First-principles data

GFN1-xTB (tight binding) run on W3SeS5 (space group No. 8) (remark: doubtful: it relaxed to a cell whose proportions differ from the given one's by over 8%) finished: bulk modulus = 61 GPa
MACE-MPA-0 (machine-learned potential) run on Ta3Nb3AsP5 (space group No. 8), neutral P antisite on the Ta site (site 1 of 3), 36-atom cell, from the pure elements finished: formation energy = 2.95 eV
WC run on MgCdZn8Te10 (space group P1), neutral Te vacancy (site 9 of 10), 40-atom cell, from the pure elements (remark: doubtful: it includes the strain energy of another functional's geometry) finished: formation energy = 3.66 eV
HISS run on ilmenite-type ZnSiO3 (space group R-3), (11-20) surface, 9.5 Å film finished: theoretical electronic band gap = 5.78 eV
DFT-PBEsol run on InAl2Sb3 (space group No. 6), neutral Al vacancy (site 3 of 4), 24-atom cell, from the pure elements (remark: doubtful) finished: formation energy = 2.13 eV
vdW-DF-cx run on SnPtS3Se (space group No. 12), neutral Pt antisite on the Sn site (next to 4 S and 2 Se), 48-atom cell finished: theoretical width of the largest electronic gap close to EF = 0.755 eV, theoretical energy gap between occupied and unoccupied states = 0.755 eV
DFT-HSE06 run on Mg2Sc3MnS8 (space group No. 166), Na replacing Mg, 1 in 4 finished: average DOS within approximately ±0.4 eV of the Fermi level = 0.081 states/eV per atom, spin polarisation of the electronic states near the Fermi level = 98.66 %, net spin magnetic moment per cell = 7 μB, maximum site-projected spin moment = 4.160 μB
DFT-HSE06 run on Tl2MnGeCl6 (space group No. 148) (remark: not the ground state; doubtful: it includes the strain energy of another functional's geometry) finished: formation enthalpy = -1.14 eV atom⁻¹
DFT (LDA) run on MnAu12Ag3 (space group No. 123), neutral Mn antisite on the Au site (site 3 of 5), 32-atom cell, from the pure elements (remark: doubtful: it includes the strain energy of another functional's geometry) finished: formation energy = 0.72 eV
DFT-HSE06 run on TiGa2, (001) slab, about 12 Å thick finished: theoretical electronic band gap = 0.00 eV
DFT-PBEsol run on vanadium (space group No. 229), substitutional Ag, 1 in 54 (remark: doubtful) finished: substitution energy E_sub = 0.57 eV
MS-B86bl run on MnIr2Al3 (space group No. 123) finished: average DOS within approximately ±0.4 eV of the Fermi level = 0.309 states/eV per atom, spin polarisation of the electronic states near the Fermi level = -8.68 %, maximum site-projected spin moment = 2.576 μB